| Formula | System | Functional | Remark | Thermodynamically stable charge state over the entire 1L-WSe2 band gap [e] |
|---|---|---|---|---|
| O vacancy near the interface of a-HfO2 on ML WSe2 | distance to interface 2 = 1.5 Å, in a-HfO2, Hf coordination number 3 | HSE06+D3(BJ) | one site in one model; shallow levels aren't counted; a nearby site is lower; a lower state of another sort isn't counted; a lower structure may be missing | 2 |